Computed values

crystal & space group & functional & lattice constant a [Å] & lattice constant c [Å] \\
\hline
MgGeSSe & R3m & DFT (PBE) & 3.886 & 19.09 \\